Calculations on Cd on Ga's site next to interstitial Li in wurtzite GaN (P63mc) (charge +1, spin 1/2, about Cs symmetry, nucleus: Li with 3 N at 1.97 Å, 5 Ga at 2.34 to 2.41 Å and 1 Cd at 2.40 Å, part of the defect, 3.95 Å from the atom with the most spin) with r²SCAN on HSE06 geometries yield a ⁷Li isotropic hyperfine coupling constant of -0.43 MHz, an axial component b of the ⁷Li hyperfine tensor (A∥ = A_iso + 2b) of 0.14 MHz, a ⁷Li quadrupole coupling constant (QCC) of -0.23 MHz and a Voronoi spin population of the atom of -0.001 electrons.